Computed values

At the HSE level, a (100) slab of zircon-type LaVO<sub>4</sub> (outermost layer O, subsurface LaVO<sub>2</sub>, from the bulk band edges) shows an ionization energy of 8.3 eV.
At the r²SCAN level, a neutral Co vacancy in FeCo2B [Pnma] (Co-rich) shows a formation energy before geometry optimization of 1.88 eV and a Δμ<sub>tot</sub> of -1.7 μ_B.